{"formula": "Ti2TaNbRu8Al4", "sg": "I4/mmm", "xc": "PET-OMat-S (machine-learned potential)", "shear modulus (Hill average) [GPa]": 99.76, "Young's modulus (Hill average) [GPa]": 259.1, "highest zone-centre vibration of the computed cell [cm⁻¹]": 345.7, "energy of mixing from TiTaRu4Al2 and TiNbRu4Al2 in the P4/mmm structure [meV/atom]": 0.026}